Calculated properties

Crystal & Symmetry & System & Theory & Remark & Result \\
\hline
GaInZnO$_{4}$ & #160 & Gd substituting for Ga ($\mathrm{Gd_{Ga}}$), direction-averaged, ordered cell, neutral charge state, n$_{def}$ = 1×10^20 cm^-3 & PBEsol (partly with r²SCAN force constants) + T-matrix and Boltzmann transport & the same calculation in r2SCAN missed its lab check; the real, disordered material conducts heat much less well; probably a little high, from the phonon mesh & relative reduction in κ$_{ph}$ (300 K) 19 %; 1/κ$_{defective}$ − 1/κ$_{pristine}$ at room temperature 11 m K/kW \\
monoclinic HfO$_{2}$ & - & C-Sn pair ($\mathrm{C_{O}}$–$\mathrm{Sn_{Hf}}$), charge -1, spin 1/2, on the O site with 4 Hf at a mean 2.20 Å, about C1 symmetry, nucleus: Hf with 6 O at 2.05 to 2.28 Å and 1 C at 2.31 Å, 2.31 Å from the atom with the most spin & HSE & this charge is never the stable one; the isotropic part lacks core polarization & isotropic component of the ¹⁷⁷Hf hyperfine tensor 109 MHz; ¹⁷⁷Hf anisotropic hyperfine parameter b (A∥ = a + 2b) 14.9 MHz \\
4H-SiC & - & O-S pair ($\mathrm{O_{C}}$–$\mathrm{S_{C}}$), 4H polytype, charge +1, spin 1/2, on the hexagonal site of C and the hexagonal site of C, about C1 symmetry, nucleus: C with 4 Si at 1.88 to 1.89 Å, 4.73 Å from the atom with the most spin & PBEsol on HSE06 geometries & probably depends on the cell's size; sensitive to the k-mesh; rough, as it's sensitive to the k-mesh & carbon-13 contact hyperfine coupling 34.7 MHz; anisotropic ¹³C HFC A$_{aniso}$ (A∥ = A$_{iso}$ + 2A_aniso) 0.29 MHz \\
clean TiO$_{2}$ anatase (101) & - & ordered monolayer of the thiol C6H6S (R-SH → RS* + H*, R = phenyl, H* on a surface anion), grafting density 5.17 molecules/nm², 2 per simulation cell & rev-vdW-DF2 & not checked against measurements; not every molecule is bonded to the surface; protons moved, so the layer isn't quite the equation's product & energy change per molecule on reaction of the gas with the uncoated surface (negative if energy is released) -0.74 eV; SAM formation energy per area vs the unfunctionalized surface and gas-phase precursor (favorable when negative) -3.8 eV/nm² \\
the reaction Mo(NH3)P* → MoP* + NH3* on Mo/N-terminated β-Mo2N(001) & - & - & optB88-vdW//rev-vdW-DF2 & this method puts whole depositions too far uphill; the program warned about an electronic state & Δ$_{r}$E for separately adsorbed species 0.17 eV \\
In-Zn-O in the amorphous phase (In:Zn at. ratio 1:2) & - & O atom (of a hydroxyl; neighbours Zn at 2.00 Å (which has 5 O), In at 2.15 Å (5 O); H at 0.987 Å; 0.99 Å from the defect) at an O vacancy holding two H (charge +2; as one H on metal and a hydroxyl; the missing O was bonded to 2 In and 1 Zn; nearest metals Zn at 1.9 Å, In at 2.0 Å, In at 2.0 Å, In at 3.2 Å and Zn at 3.9 Å) & LAK on r²SCAN geometries & such values missed their lab check; a learned potential made the glass & ¹⁷O quadrupolar coupling constant C_Q -4.93 MHz; EFG asymmetry parameter η 0.64 \\
O interstitial near the amorphous ZrO$_{2}$/amorphous Al$_{2}$O$_{3}$ interface & - & charge-dependent bonding (0: 2 Al + 1 O, -2: 4 Al), 5.5 Å within a-Al$_{2}$O$_{3}$ from interface 1 & TASK & one site in one model; a metastable level in HSE06; includes a wider rearrangement of the stack; the same calculation in HSE06 missed its lab check & defect level (-1/-2) above E$_{V}$ of a-ZrO$_{2}$ 1.22 eV \\
SiO$_{2}$ layer on the 4H-SiC(11-20) surface & - & O atom (bonded to 2 Si at 1.63 to 1.64 Å with an angle of 129°; 2.7 Å from the defect's centre; 0.5 Å into the amorphous SiO2 from the interface) at N on C's site with added H (charge 0; 2.1 Å into the 4H-SiC from the interface) in a stack & HSE06 ΔSCF & atoms' shifts narrowly missed their lab check; one small model of the interface & O 1s BE shift vs. the same atom without the defect 0.23 eV \\
grain-boundary diffusion of O along the Σ11 (113)[1-10] symmetric tilt boundary of fcc Au & - & - & GGA-PBEsol & the same calculation in r2SCAN missed its lab check & O interstitial migration barrier along [1-10] 0.56 eV; O interstitial migration barrier along [33-2] 0.71 eV \\
gaseous CrO2 & - & name: chromium dioxide & ωB97M-V//ωB97X-D3(BJ) & - & adiabatic electron affinity E$_{ea}$ 2.50 eV \\
chromium at the Σ5 (210)[001] symmetric tilt grain boundary in fcc rhodium & - & areal solute density 1/0.81 nm⁻² & RPBE & only its sign in r2SCAN was checked against measurements & Rice-Wang strengthening energy per solute atom (positive = strengthening, negative = embrittling), solute left at its as-cleaved site 0.41 eV \\
surface reaction AlCl3I* → AlCl3* + I* over θ-CuAl2(101) (Al/Cu termination) & - & - & harmonic transition-state theory on r²SCAN+rVV10//rev-vdW-DF2 & the same calculation in rev-vdW-DF2 missed its lab check on barriers & log10 k$_{fwd}$ (s⁻¹) at 200 °C 12.4; log10 k$_{fwd}$ (s⁻¹) at 300 °C 12.4; log10 k$_{fwd}$ (s⁻¹) at 400 °C 12.3; lg(k$_{rev}$/s⁻¹) at 300 °C, site-normalised, unit coverages 4.2 \\
CdTe & - & C substituting for Cd ($\mathrm{C_{Cd}}$) & G₀W₀@r²SCAN + r²SCAN+rVV10 relaxation energies & spin-orbit coupling matters here, and is left out; a charge may not be stable; not converged with the cell's size; not checked against measurements & (+2/+1) charge transition level above the VBM 0.49 eV \\
bare InP(110) surface & - & F atom (in F3S, which has no bond to the surface; bonded to S; F-S 1.58 Å; one of 2 alike) of reacted SF6 (split into F3S (with no bond to the surface), 2 × F (on In) and F (on P)), adsorption density 0.68 nm⁻² & r²SCAN+rVV10 & other products may be lower & perpendicular height above the outermost heavy atom of the adsorbate-free substrate 3.6 Å \\
gaseous CrCp(CO)(NO) & - & name: carbonyl(cyclopentadienyl)(nitrosyl)chromium & PBE0-D3(BJ)//ωB97X-D3(BJ) & not checked against measurements; a ground state's spin is unsure & adiabatic ionization potential 7.27 eV \\
Ta(110) whose terrace holds 0.8 F atoms per nm² & - & etch step *TaF2 + *F → TaF3(g) (the Ta is an adatom, and takes F from the terrace), surface unit cell of 1.23 nm² & transition-state theory on r²SCAN+rVV10 & not checked against measurements; the products lie above the transition state & log10 k for crossing the barrier at 25 °C (k in s⁻¹) -4.2; log10 k for crossing the barrier at 250 °C (k in s⁻¹) 3.2; log10 k for crossing the barrier at 600 °C (k in s⁻¹) 7.1 \\